At the r2SCAN level, K4P2O6·4H2O (Cc) shows a net magnetization of 0.00 Bohr magnetons per atom.
At the r2SCAN+rVV10 level, tetragonal Mg3In4 (I4/mmm, #139) shows a net magnetization of 0.00 Bohr magnetons per atom.
According to r2SCAN+rVV10, orthorhombic Tl2UCl5 (Pnma, #62) (remark: the magnetic order is undecided) has a net magnetization of 0.38 Bohr magnetons per atom.
According to HSE06+D3, orthorhombic CsBe2Al2SbTe4 (C222, #21) has a net magnetization of 0.00 Bohr magnetons per atom.
At the r2SCAN level, monoclinic SrCo2F6 (Cm, #8) shows a net magnetization of 0.00 Bohr magnetons per atom.
According to r2SCAN, tetragonal Pt2ZnGa (I4/mmm, #139) has a net magnetization of 0.00 Bohr magnetons per atom.
At the r2SCAN level, rhombohedral CeIn7(BO3)8 (R-3, #148) (remark: the magnetic order is undecided) shows a net magnetization of 0.03 Bohr magnetons per atom.
At the PBEsol level, tetragonal Ca12Si3O16(OH)4 (P-42c, #112) shows a net magnetization of 0.00 Bohr magnetons per atom.
At the r2SCANh level, trigonal CaBe11Se12 (P-31m, #162) shows a net magnetization of 0.00 Bohr magnetons per atom.
According to r2SCAN+rVV10, tetragonal Li2Mg5Ti3O5N3F2 (P4/mmm, #123) has a net magnetization of 0.00 Bohr magnetons per atom.
At the r2SCAN level, trigonal Ni3Al2Ge (P-3m1, #164) shows a net magnetization of 0.00 Bohr magnetons per atom.
At the r2SCAN level, SnSb2Te4 (R-3m) shows a net magnetization of 0.00 Bohr magnetons per atom.
At the r2SCAN level, tetragonal ruthenium dioxide (I4/m, #87) shows a net magnetization of 0.00 Bohr magnetons per atom.
According to r2SCAN+rVV10, rhombohedral K13Sc24S40 (R-3m, #166) has a net magnetization of 0.00 Bohr magnetons per atom.
According to r2SCAN+rVV10, monoclinic In2Al2SbAs3 (C2, #5) has a net magnetization of 0.00 Bohr magnetons per atom.
According to r2SCAN+rVV10, Cu2BeSiO4 (I-42m) has a net magnetization of 0.00 Bohr magnetons per atom.
At the r2SCAN level, Pd3Hg7 (P21/m) shows a net magnetization of 0.00 Bohr magnetons per atom.
According to r2SCAN+rVV10, tetragonal Tl2GeSiTe4 (I-42m, #121) has a net magnetization of 0.00 Bohr magnetons per atom.
At the r2SCAN+rVV10 level, KBa4GaAs2Te3 (P21/c) shows a net magnetization of 0.00 Bohr magnetons per atom.
According to r2SCAN, trigonal V2CH2 (P-3m1, #164) has a net magnetization of 0.00 Bohr magnetons per atom.
At the r2SCAN level, monoclinic Zr2Nb2C3 (C2/m, #12) shows a net magnetization of 0.00 Bohr magnetons per atom.
According to r2SCAN+U, tetragonal Sr8MgFe4WO20 (P4/n, #85) (remark: the magnetic order is undecided) has a net magnetization of 0.47 Bohr magnetons per atom.
According to r2SCAN, NaW3C2N2 (R3m) has a net magnetization of 0.00 Bohr magnetons per atom.
According to r2SCAN, hexagonal HfTi2N3 (P63/mmc, #194) has a net magnetization of 0.00 Bohr magnetons per atom.
According to r2SCAN, cubic TiCoIr6 (Fm-3m, #225) has a net magnetization of 0.00 Bohr magnetons per atom.
According to r2SCAN+rVV10, monoclinic KSc3S5 (P21/m, #11) has a net magnetization of 0.00 Bohr magnetons per atom.
According to r2SCAN, trigonal PrIr4Hg2B2 (P-31m, #162) (remark: 4f moments left out) has a net magnetization of 0.00 Bohr magnetons per atom.
According to r2SCAN, trigonal Ti3Au2B4 (P-3m1, #164) has a net magnetization of 0.00 Bohr magnetons per atom.
According to r2SCAN, orthorhombic Y2Ti3O7S2 (Cmc21, #36) has a net magnetization of 0.00 Bohr magnetons per atom.
At the r2SCAN level, trigonal Ta2W4Mo3 (P3m1, #156) shows a net magnetization of 0.00 Bohr magnetons per atom.
According to r2SCAN, Ba4W3S7 (Fm-3m) has a net magnetization of 0.00 Bohr magnetons per atom.
At the r2SCAN level, hexagonal CaBeSi2C3 (P63/mmc, #194) shows a net magnetization of 0.00 Bohr magnetons per atom.